DFT results

[r2SCAN] CsAlH₅As₃O₁₂ in #9: electron effective mass perpendicular to the bc plane = 0.46 m_0, c-axis electron effective mass = 0.51 m_0, electron effective mass along b = 0.52 m_0